First-principles data

| Formula | Space group | System | Theory | Result |
|---|---|---|---|---|
| Y3InS6 | R3 | - | DFT (r2SCAN) | theoretical density 3.87 g/cm³; E_hull (compound itself excluded from the hull) 46 meV atom⁻¹; atomization energy per atom 5.20 eV per atom |
| PbB2Se4 | I422, no. 97 | - | G0W0 from r2SCAN | G₀W₀ onset energy for fast impact ionization by hot electrons 4.88 eV; calculated G₀W₀ bandgap Eg entering the impact ionisation rates 2.85 eV; onset energy of fast impact ionization for holes (G0W0) 4.5 eV; hot-electron lifetime 15 eV above the conduction band edge (G0W0) 0.59 fs |
| InMg2AsN4 | Pmn21, no. 31 | temperature: 300, mass of: As, mass: 121.8 | Boltzmann equation in the hybrid HSE06, with As's mass set to 121.8 | direction-averaged lattice thermal conductivity κ_lat at 300 K from the HSE06 phonon BTE with one element's atomic mass altered 41.37 W m-1 K-1; largest eigenvalue of the κl tensor at 300 K (Peierls–Boltzmann equation, HSE06, mass of one species rescaled) 47.89 W m-1 K-1; HSE06 Boltzmann-transport lattice thermal conductivity κl along the poorest-conducting direction at 300 K after mass substitution on one element 31.71 W m-1 K-1; κL,max/κL,min at 300 K (HSE06 phonon BTE, mass of one element altered) 1.51; average κL without isotope scattering at 300 K (HSE06 BTE, one element's mass modified) 41.97 W m-1 K-1; average phonon linewidth-to-frequency ratio at 300 K from the HSE06 Boltzmann transport equation with the mass of one element altered 0.52 % |
| CuRh5 | P-3m1, no. 164 | - | vdW-DF-cx | enthalpy of formation 0.03 eV per atom |
| Ca3MnN3 | Cmcm | - | DFT (r2SCAN) | enthalpy of formation -1.04 eV per atom |
| Al4Au3Th2Si2 (041) | Cmmm, no. 65 | - | DFT (r2SCAN) | surface energy σ 1.55 J/m2 |
| In2Te2Se | Cc | - | Boltzmann equation in r2SCAN+rVV10 | fractional contribution of intermode tunnelling to κph at T = 300 K from the phonon Boltzmann equation in r2SCAN 3.94 %; ratio of κL in the most conductive direction to that in the least conductive at 300 K (Boltzmann transport, r²SCAN) 1.67; smallest principal value of the lattice thermal conductivity tensor at 300 K from the Boltzmann transport equation with r²SCAN 1.33 W m-1 K-1; mean ratio of phonon line width to phonon frequency at 300 K (DFT-BTE, r2SCAN) 1.85 %; isotropically averaged lattice contribution to the thermal conductivity at 300 K (vdW-corrected r2SCAN) 1.78 W m-1 K-1 |
| ordered Ba0.5Sr0.5 | Cmmm, no. 65 | - | DFT (r2SCAN) | maximum atomic magnetic moment μ_max 0.03 Bohr magnetons; μ0M 0.01 T; magnitude of the spin polarization at the Fermi level 5 %; magnetic energy difference ΔE = E_other − EFM (lowest-energy other order) 34 meV per magnetic atom |